DFT results

Crystal & System & Method & Remark & Mean length of the stretching bonds [Å] & Cartesian force constant between the bond's two atoms (along the bond) [eV/Å²] & Share of the named motion in the band [%] \\
\hline
α-cristobalite SiO2(101) surface with 4.9 single silanol groups per nm² & band of the Hf-O stretch of OH bonded to Hf and Zn (one mode per cell) at the reacting site after the step Hf-O-H* + ZnEt2 → Hf-O-ZnEt* + C2H6 (earlier: HfCl4 binds at O-H and loses Cl as HCl, then H2O replaces the grafted group's Cl with OH, releasing HCl (three times)), simulation cell of 1.6 nm² & r²SCAN+rVV10 & the product may have lower forms & 2.006 & 15.9 & 59 \\